r²SCAN's bands fitted to HSE06's (with spin-orbit coupling) run on PbBiTe₄ [R3̄m], temperature: 600, bands: hse06, carriers: holes, doping: 19 finished: HSE06+SOC band gap of the bands used = 0.27 eV